Simulation summary

As4 Ca3 In2 [#58]; r2SCAN+rVV10; per-axis rms displacement of Ca atoms from equilibrium at 298 K 0.111 Å; per-axis rms displacement of In atoms from equilibrium at 298 K 0.097 Å; per-axis rms displacement of As atoms from equilibrium at 298 K 0.095 Å
CaAs2O6 [P-31m]; DFT-r2SCAN; per-axis rms displacement of Ca atoms from equilibrium at 298 K 0.079 Å; per-axis rms displacement of As atoms from equilibrium at 298 K 0.058 Å; per-axis rms displacement of O atoms from equilibrium at 298 K 0.074 Å
F6 Mg2 Zn1 [#58]; DFT-r2SCAN; per-axis rms displacement of Mg atoms from equilibrium at 298 K 0.084 Å; per-axis rms displacement of Zn atoms from equilibrium at 298 K 0.091 Å; per-axis rms displacement of F atoms from equilibrium at 298 K 0.097 Å
Sr2CaAlO4F [Fmmm]; DFT-r2SCAN; per-axis rms displacement of Sr atoms from equilibrium at 298 K 0.080 Å; per-axis rms displacement of Ca atoms from equilibrium at 298 K 0.080 Å; per-axis rms displacement of Al atoms from equilibrium at 298 K 0.065 Å; per-axis rms displacement of O atoms from equilibrium at 298 K 0.097 Å; per-axis rms displacement of F atoms from equilibrium at 298 K 0.105 Å
Cu1 Mg1 O8 S2 [#14]; DFT-r2SCAN; per-axis rms displacement of Cu atoms from equilibrium at 298 K 0.095 Å; per-axis rms displacement of Mg atoms from equilibrium at 298 K 0.083 Å; per-axis rms displacement of S atoms from equilibrium at 298 K 0.073 Å; per-axis rms displacement of O atoms from equilibrium at 298 K 0.098 Å
Fe1 Li2 O4 Si1 [#14]; r2SCAN+U; per-axis rms displacement of Li atoms from equilibrium at 298 K 0.104 Å; per-axis rms displacement of Fe atoms from equilibrium at 298 K 0.089 Å; per-axis rms displacement of Si atoms from equilibrium at 298 K 0.069 Å; per-axis rms displacement of O atoms from equilibrium at 298 K 0.085 Å
Ca1 P2 Pd2 [#139]; DFT-r2SCAN; per-axis rms displacement of Ca atoms from equilibrium at 298 K 0.091 Å; per-axis rms displacement of Pd atoms from equilibrium at 298 K 0.102 Å; per-axis rms displacement of P atoms from equilibrium at 298 K 0.081 Å
Ag3 P6 Si3 Sn2 [#217]; DFT-r2SCAN; per-axis rms displacement of Ag atoms from equilibrium at 298 K 0.117 Å; per-axis rms displacement of Sn atoms from equilibrium at 298 K 0.091 Å; per-axis rms displacement of Si atoms from equilibrium at 298 K 0.081 Å; per-axis rms displacement of P atoms from equilibrium at 298 K 0.083 Å
Ca1 Co1 F6 [#148]; r2SCAN+U; per-axis rms displacement of Ca atoms from equilibrium at 298 K 0.132 Å; per-axis rms displacement of Co atoms from equilibrium at 298 K 0.108 Å; per-axis rms displacement of F atoms from equilibrium at 298 K 0.156 Å
Mo1 O5 U1 [#54]; r2SCAN+U; per-axis rms displacement of U atoms from equilibrium at 298 K 0.057 Å; per-axis rms displacement of Mo atoms from equilibrium at 298 K 0.062 Å; per-axis rms displacement of O atoms from equilibrium at 298 K 0.095 Å
Al2 Cl8 Co1 [#15]; r2SCAN+U+rVV10; per-axis rms displacement of Co atoms from equilibrium at 298 K 0.147 Å; per-axis rms displacement of Al atoms from equilibrium at 298 K 0.145 Å; per-axis rms displacement of Cl atoms from equilibrium at 298 K 0.164 Å
Co6 O11 Sr1 [#194]; r2SCAN+U; per-axis rms displacement of Sr atoms from equilibrium at 298 K 0.077 Å; per-axis rms displacement of Co atoms from equilibrium at 298 K 0.054 Å; per-axis rms displacement of O atoms from equilibrium at 298 K 0.065 Å
Ba3Se2S [C2/c]; r2SCAN+rVV10; per-axis rms displacement of Ba atoms from equilibrium at 298 K 0.104 Å; per-axis rms displacement of Se atoms from equilibrium at 298 K 0.107 Å; per-axis rms displacement of S atoms from equilibrium at 298 K 0.110 Å
Br8 K6 Mg1 [#225]; r2SCAN+rVV10; per-axis rms displacement of K atoms from equilibrium at 298 K 0.167 Å; per-axis rms displacement of Mg atoms from equilibrium at 298 K 0.145 Å; per-axis rms displacement of Br atoms from equilibrium at 298 K 0.155 Å
orthorhombic SiAs₂; r2SCAN+rVV10; per-axis rms displacement of Si atoms from equilibrium at 298 K 0.108 Å; per-axis rms displacement of As atoms from equilibrium at 298 K 0.111 Å
Ba₂BiCmO₆ [#14]; DFT-r2SCAN; per-axis rms displacement of Ba atoms from equilibrium at 298 K 0.097 Å; per-axis rms displacement of Bi atoms from equilibrium at 298 K 0.058 Å; Cm RMS displacement per Cartesian direction at 298 K 0.067 Å; per-axis rms displacement of O atoms from equilibrium at 298 K 0.115 Å
MgAl2Se4 [R-3m]; r2SCAN+rVV10; per-axis rms displacement of Mg atoms from equilibrium at 298 K 0.119 Å; per-axis rms displacement of Al atoms from equilibrium at 298 K 0.101 Å; per-axis rms displacement of Se atoms from equilibrium at 298 K 0.102 Å
F1 N1 Th1 [#166]; DFT-r2SCAN; per-axis rms displacement of Th atoms from equilibrium at 298 K 0.058 Å; per-axis rms displacement of N atoms from equilibrium at 298 K 0.073 Å; per-axis rms displacement of F atoms from equilibrium at 298 K 0.093 Å
Ag1 Ca2 F8 La1 [#139]; DFT-r2SCAN; per-axis rms displacement of Ag atoms from equilibrium at 298 K 0.106 Å; per-axis rms displacement of Ca atoms from equilibrium at 298 K 0.088 Å; per-axis rms displacement of La atoms from equilibrium at 298 K 0.080 Å; per-axis rms displacement of F atoms from equilibrium at 298 K 0.107 Å
Cr1 F8 H2 Na2 [#12]; r2SCAN+U; per-axis rms displacement of Na atoms from equilibrium at 298 K 0.132 Å; per-axis rms displacement of Cr atoms from equilibrium at 298 K 0.095 Å; per-axis rms displacement of H atoms from equilibrium at 298 K 0.169 Å; per-axis rms displacement of F atoms from equilibrium at 298 K 0.132 Å
Cs3Ga2F9 [P63/mmc]; DFT-r2SCAN; per-axis rms displacement of Cs atoms from equilibrium at 298 K 0.144 Å; per-axis rms displacement of Ga atoms from equilibrium at 298 K 0.118 Å; per-axis rms displacement of F atoms from equilibrium at 298 K 0.144 Å
Pd13Te3 [Fd-3m]; DFT-r2SCAN; per-axis rms displacement of Pd atoms from equilibrium at 298 K 0.114 Å; per-axis rms displacement of Te atoms from equilibrium at 298 K 0.114 Å
Ca4SnS5 [I4]; DFT-r2SCAN; per-axis rms displacement of Ca atoms from equilibrium at 298 K 0.096 Å; per-axis rms displacement of Sn atoms from equilibrium at 298 K 0.108 Å; per-axis rms displacement of S atoms from equilibrium at 298 K 0.097 Å
Ca1 O2 Tl2 [#166]; r2SCAN+rVV10; per-axis rms displacement of Tl atoms from equilibrium at 298 K 0.109 Å; per-axis rms displacement of Ca atoms from equilibrium at 298 K 0.086 Å; per-axis rms displacement of O atoms from equilibrium at 298 K 0.098 Å
alpha-SrAl₂O₄; DFT-r2SCAN; per-axis rms displacement of Sr atoms from equilibrium at 298 K 0.091 Å; per-axis rms displacement of Al atoms from equilibrium at 298 K 0.072 Å; per-axis rms displacement of O atoms from equilibrium at 298 K 0.097 Å
YCoSi2 [Cmcm]; DFT-r2SCAN; per-axis rms displacement of Y atoms from equilibrium at 298 K 0.072 Å; per-axis rms displacement of Co atoms from equilibrium at 298 K 0.077 Å; per-axis rms displacement of Si atoms from equilibrium at 298 K 0.081 Å
F5 O2 Sc3 [#62]; DFT-r2SCAN; per-axis rms displacement of Sc atoms from equilibrium at 298 K 0.065 Å; per-axis rms displacement of O atoms from equilibrium at 298 K 0.070 Å; per-axis rms displacement of F atoms from equilibrium at 298 K 0.090 Å
Rb6OBr4 [R-3c]; r2SCAN+rVV10; per-axis rms displacement of Rb atoms from equilibrium at 298 K 0.163 Å; per-axis rms displacement of O atoms from equilibrium at 298 K 0.141 Å; per-axis rms displacement of Br atoms from equilibrium at 298 K 0.177 Å
Cu2SiSeS2 [Imm2]; DFT-r2SCAN; per-axis rms displacement of Cu atoms from equilibrium at 298 K 0.124 Å; per-axis rms displacement of Si atoms from equilibrium at 298 K 0.086 Å; per-axis rms displacement of Se atoms from equilibrium at 298 K 0.087 Å; per-axis rms displacement of S atoms from equilibrium at 298 K 0.093 Å
Na3Li3Fe2F12 [Ia-3d]; r2SCAN+U; per-axis rms displacement of Na atoms from equilibrium at 298 K 0.129 Å; per-axis rms displacement of Li atoms from equilibrium at 298 K 0.118 Å; per-axis rms displacement of Fe atoms from equilibrium at 298 K 0.091 Å; per-axis rms displacement of F atoms from equilibrium at 298 K 0.119 Å
G-phase Zr₆Co₇Al₁₆; DFT-r2SCAN; per-axis rms displacement of Zr atoms from equilibrium at 298 K 0.067 Å; per-axis rms displacement of Co atoms from equilibrium at 298 K 0.068 Å; per-axis rms displacement of Al atoms from equilibrium at 298 K 0.069 Å
Ca1 La2 O6 Pt1 [#14]; DFT-r2SCAN; per-axis rms displacement of Ca atoms from equilibrium at 298 K 0.072 Å; per-axis rms displacement of La atoms from equilibrium at 298 K 0.078 Å; per-axis rms displacement of Pt atoms from equilibrium at 298 K 0.055 Å; per-axis rms displacement of O atoms from equilibrium at 298 K 0.091 Å